Computed values

H_i at the Si/Si0.75Ge0.25(001) heterointerface, 0.83×10¹⁴ per cm² by r²SCAN (remark: the alloy is an ordered stand-in) -> interface segregation energy with respect to a bulk-like site in Si0.75Ge0.25 -0.05 eV, segregation energy relative to bulk silicon 0.00 eV
B6P (10-11) [R-3m] on an AlInAs2 (112) [P-4m2] [zincblende (110)] substrate by r²SCAN+rVV10 with HSE06 band edges -> band offset VBM(film) − VBM(substrate) -0.66 eV, band offset CBM(film) − CBM(substrate) 1.15 eV